Simulation summary

1. SrNiO2 in P21/c, no spin: r²SCAN formation energy -2.06 eV per atom
2. cubic BeWO4 (beryllium tungstate) in #223: r²SCAN formation energy -2.48 eV per atom
3. cubic ZrRuTe in #216: r²SCAN formation energy -0.83 eV per atom
4. NaLaRuH6 in F-43m: r²SCAN formation energy -0.60 eV per atom
5. tetragonal ReIrAl3 in #141: r²SCAN formation energy -0.61 eV per atom
6. orthorhombic Ca5Si4B30 in #65: r²SCAN formation energy -0.39 eV per atom
7. monoclinic Zn2ZrTiN4 in #7: HSEsol formation energy -1.06 eV per atom
8. rhombohedral TlBiO3 in #148: r2SCAN+rVV10 formation energy -0.93 eV per atom
9. triclinic LaLu3Cr6O24 in #2: r²SCAN formation energy -2.45 eV per atom
10. rhombohedral Cd3SiO5 (tricadmium silicate) in #160: r²SCAN formation energy -1.83 eV per atom
11. tetragonal BaPb4Bi5Cu5O10Se5 in #85: r2SCAN+rVV10 formation energy -1.02 eV per atom
12. NaNbTeO6 in R3: r²SCAN formation energy -1.96 eV per atom